* cubic Be5Pd in F-43m: TPSS ΔEf -0.31 eV atom⁻¹
* cubic Tl3NbSe4 in I-43m: PET-OMat-S (machine-learned potential) ΔEf -0.59 eV atom⁻¹
* hexagonal InRuAs in P-62m: HSE06 (remark: doubtful: it includes the strain energy of another functional's geometry) ΔEf 0.07 eV atom⁻¹
* cubic Zr6CuSn in Pm-3: SG4 ΔEf -0.24 eV atom⁻¹
* LiYAl4 in P-3m1: r2SCAN ΔEf -0.32 eV atom⁻¹
* monoclinic WMo2S2Se4 in Cm: r²SCAN+D3(BJ) ΔEf -0.82 eV atom⁻¹
* orthorhombic Fe6SnPb5 in Imm2: PBEsol ΔEf 0.28 eV atom⁻¹
* monoclinic RbKCaSnO4 in P2/m: mBEEF ΔEf -2.12 eV atom⁻¹
* tetragonal MgY2Rh in P4/mmm: PBEsol ΔEf -0.45 eV atom⁻¹
* tetragonal Sr4AsBiO in I4mm: LDA (remark: doubtful: it includes the strain energy of another functional's geometry) ΔEf -1.68 eV atom⁻¹
* orthorhombic BaInAl2Ge in Imm2: r²SCAN+D3(BJ) (remark: doubtful: it includes the strain energy of another functional's geometry) ΔEf -0.33 eV atom⁻¹
* Zn3WN4 in I-42m: PBEsol ΔEf -0.32 eV atom⁻¹
* tetragonal Ti3ReNi2 in P4/mmm: OFR2 ΔEf -0.43 eV atom⁻¹
* Co2LiSn in Fm-3m: rMS-RPBEl ΔEf -0.01 eV atom⁻¹
* Cs3Rb3Au2Br4 in C2/m: WC (remark: doubtful: it includes the strain energy of another functional's geometry) ΔEf -1.27 eV atom⁻¹
* RbY2CsS4 in P-6m2: PBEsol ΔEf -1.91 eV atom⁻¹
* Sb4S5Te in C2/m: r2SCAN ΔEf -0.19 eV atom⁻¹
* Hf4SnS6Se4 in P3m1: r²SCAN+D3(BJ)-ATM ΔEf -1.51 eV atom⁻¹
* rhombohedral BaSbO3 in R-3: vdW-DF2 ΔEf -2.29 eV atom⁻¹
* hexagonal SrPt2Zn3 in P6/mmm: LDA ΔEf -0.60 eV atom⁻¹
* monoclinic InGaAl2N3P in Pm: LDA ΔEf -0.66 eV atom⁻¹
* monoclinic Ga2Al2PSb3 in Cm: HSE06 ΔEf -0.31 eV atom⁻¹
* monoclinic VPtSSe3 in Pm: HSE06+D3(BJ) ΔEf -0.68 eV atom⁻¹
* hexagonal ZrAu3 in P6_3/mmc: PBEsol ΔEf -0.46 eV atom⁻¹
* monoclinic Ti2SiO6 in C2: HSE06 (remark: doubtful: it includes the strain energy of another functional's geometry) ΔEf -3.10 eV atom⁻¹
* rhombohedral Zr2N in R-3m: HSE06 (remark: doubtful: it includes the strain energy of another functional's geometry) ΔEf -1.29 eV atom⁻¹
* rhombohedral PbAlBHfSe6 in R3: LAK ΔEf -0.71 eV atom⁻¹
* triclinic NaHHfF6 in P1: PBEsol ΔEf -3.06 eV atom⁻¹
* In5B2Sb3As4 in R3m: PBEsol ΔEf 0.20 eV atom⁻¹
* orthorhombic Hf3Co6AlIn2 in Immm: MACE-MPA-0 (machine-learned potential) ΔEf -0.38 eV atom⁻¹
* tetragonal Rb2VF4 in I4/mmm: r2SCAN ΔEf -3.05 eV atom⁻¹
* Sr2ZnAl3 in Cm: LDA (remark: doubtful: it includes the strain energy of another functional's geometry) ΔEf -0.28 eV atom⁻¹